Computed values

gaseous Cu(OH)(Me-amd), name: (N,N'-dimethylacetamidinato)(hydroxo)copper
functional: ωB97M-V//ωB97X-D3(BJ)
remark: not checked against measurements; the double hybrid and the other functionals disagree
VEA: 0.89 eV
adiabatic electron affinity (anion optimises to a rearranged structure): 2.10 eV

gaseous Co(PF3)2, name: bis(trifluorophosphine)cobalt
functional: ωB97M-V//ωB97X-D3(BJ)
remark: not checked against measurements; the double hybrid and the other functionals disagree; spin-contaminated
VEA: 0.69 eV

gaseous RuI2(CO)4, name: tetracarbonyldiiodoruthenium
functional: B2GP-PLYP-D3(BJ)//ωB97X-D3(BJ)
remark: not checked against measurements; probably a little low, as the bonds to iodine come out too short
VEA: 0.86 eV
vertical detachment energy of the anion (weakly bound fragments): 3.19 eV

gaseous RuI(CO)3, name: tricarbonyliodoruthenium
functional: B2GP-PLYP-D3(BJ)//ωB97X-D3(BJ)
remark: not checked against measurements; probably a little low, as the bonds to iodine come out too short
VEA: 2.97 eV
VDE (anion): 3.95 eV

gaseous FeI(CO)3, name: tricarbonyliodoiron
functional: PBE0-D3(BJ)//ωB97X-D3(BJ)
remark: not checked against measurements; a ground state's spin is unsure; probably a little low, as the bonds to iodine come out too short
VEA: 1.44 eV
VDE (anion): 3.27 eV

gaseous LuCl, name: lutetium monochloride
functional: r2SCAN-D4//ωB97X-D3(BJ)
remark: not checked against measurements; includes a large, rough spin-orbit shift
VEA: 0.55 eV

gaseous VCl3I, name: trichloroiodovanadium
functional: CCSD(T)//ωB97X-D3(BJ)
remark: not checked against measurements; a large triples correction; probably a little low, as the bonds to iodine come out too short
VEA: 3.39 eV
VDE (anion): 4.10 eV

gaseous NbI3, name: niobium triiodide
functional: CCSD(T)//ωB97X-D3(BJ)
remark: not checked against measurements; probably a little low, as the bonds to iodine come out too short
VEA: 2.21 eV
VDE (anion): 2.59 eV

gaseous RuI, name: ruthenium monoiodide
functional: r2SCAN-D4//ωB97X-D3(BJ)
remark: not checked against measurements; probably a little low, as the bonds to iodine come out too short
VEA: 1.53 eV

gaseous InI2, name: indium diiodide
functional: CCSD(T)//ωB97X-D3(BJ)
remark: not checked against measurements; probably a little low, as the bonds to iodine come out too short
VEA: 2.63 eV
VDE (anion): 3.49 eV

gaseous Ta(O)H2, name: dihydridooxotantalum
functional: ωB97M-V//ωB97X-D3(BJ)
remark: not checked against measurements; spin-contaminated
VEA: 1.02 eV

gaseous TiCl2I, name: dichloroiodotitanium
functional: CCSD(T)//ωB97X-D3(BJ)
remark: not checked against measurements; probably a little low, as the bonds to iodine come out too short
VEA: 1.80 eV
VDE (anion): 2.56 eV

gaseous Ta(NtBu)H2, name: (tert-butylimido)dihydridotantalum
functional: ωB97M-V//ωB97X-D3(BJ)
remark: not checked against measurements; spin-contaminated
VEA: 0.63 eV

gaseous Mn(EtCp), name: (ethylcyclopentadienyl)manganese
functional: B2GP-PLYP-D3(BJ)//ωB97X-D3(BJ)
remark: not checked against measurements
VEA: 0.43 eV
adiabatic electron affinity: 0.79 eV
VDE (anion): 1.24 eV

gaseous PdI, name: palladium monoiodide
functional: r2SCAN-D4//ωB97X-D3(BJ)
remark: not checked against measurements; includes a large, rough spin-orbit shift; probably a little low, as the bonds to iodine come out too short
VEA: 2.20 eV
VDE (anion): 2.21 eV

gaseous SiHBr, name: bromosilylene
functional: PBE0-D3(BJ)//ωB97X-D3(BJ)
remark: not checked against measurements
VEA: 1.24 eV
adiabatic electron affinity: 1.42 eV
VDE (anion): 1.55 eV

gaseous SnOI, name: iodooxotin
functional: PBE0-D3(BJ)//ωB97X-D3(BJ)
remark: not checked against measurements; probably a little low, as the bonds to iodine come out too short
VEA: 2.68 eV
VDE (anion): 3.35 eV

gaseous InMeI, name: iodo(methyl)indium
functional: r2SCAN-D4//ωB97X-D3(BJ)
remark: not checked against measurements; probably a little low, as the bonds to iodine come out too short
VEA: 1.55 eV
VDE (anion): 2.29 eV

gaseous WSF, name: fluorosulfidotungsten
functional: B2GP-PLYP-D3(BJ)//ωB97X-D3(BJ)
remark: not checked against measurements
VEA: 1.92 eV

gaseous FeI2, name: iron diiodide
functional: ωB97M-V//ωB97X-D3(BJ)
remark: not checked against measurements; probably a little low, as the bonds to iodine come out too short
VEA: 2.48 eV
VDE (anion): 2.52 eV

gaseous Ni(N2), name: (dinitrogen)nickel
functional: CCSD(T)//ωB97X-D3(BJ)
remark: not checked against measurements
VEA: 0.42 eV
vertical detachment energy of the anion (weakly bound fragments): 1.20 eV

gaseous NiCp2, name: bis(cyclopentadienyl)nickel
functional: ωB97M-V//ωB97X-D3(BJ)
remark: not checked against measurements
VEA: 0.11 eV
adiabatic electron affinity (anion optimises to a rearranged structure): 0.64 eV
vertical detachment energy of the rearranged negative ion: 1.64 eV

gaseous IrOI2, name: diiodooxoiridium
functional: PBE0-D3(BJ)//ωB97X-D3(BJ)
remark: not checked against measurements; probably a little low, as the bonds to iodine come out too short
VEA: 2.51 eV
VDE (anion): 3.25 eV

gaseous Ta(O)H, name: hydridooxotantalum
functional: CCSD(T)//ωB97X-D3(BJ)
remark: not checked against measurements; a ground state's spin is unsure; spin-contaminated
VEA: 1.43 eV
adiabatic electron affinity: 1.49 eV

gaseous VO(OMe)2, name: dimethoxooxovanadium
functional: ωB97M-V//ωB97X-D3(BJ)
remark: not checked against measurements
VEA: 0.82 eV
adiabatic electron affinity: 1.28 eV
VDE (anion): 1.88 eV

gaseous MnO2Cl, name: chlorodioxomanganese
functional: ωB97M-V//ωB97X-D3(BJ)
remark: not checked against measurements; a ground state's spin is unsure
VEA: 3.22 eV

gaseous GeCl2I, name: dichloroiodogermyl radical
functional: CCSD(T)//ωB97X-D3(BJ)
remark: not checked against measurements; probably a little low, as the bonds to iodine come out too short
VEA: 2.98 eV
VDE (anion): 4.29 eV

gaseous Mo(NMe2)3, name: tris(dimethylamido)molybdenum
functional: r2SCAN-D4//ωB97X-D3(BJ)
remark: not checked against measurements
VEA: 0.08 eV
adiabatic electron affinity: 0.20 eV
VDE (anion): 0.17 eV

gaseous Ta(O)Me, name: methyloxotantalum
functional: B2GP-PLYP-D3(BJ)//ωB97X-D3(BJ)
remark: not checked against measurements; spin-contaminated
VEA: 1.02 eV

gaseous NiO(OH), name: hydroxooxonickel
functional: ωB97M-V//ωB97X-D3(BJ)
remark: not checked against measurements
VEA: 2.73 eV
adiabatic electron affinity: 2.78 eV
VDE (anion): 2.88 eV

gaseous ReI, name: rhenium monoiodide
functional: CCSD(T)//ωB97X-D3(BJ)
remark: not checked against measurements; a ground state's spin is unsure; probably a little low, as the bonds to iodine come out too short
VEA: 1.89 eV

gaseous TiMe3, name: trimethyltitanium
functional: CCSD(T)//ωB97X-D3(BJ)
remark: not checked against measurements; spin-contaminated
VEA: 0.34 eV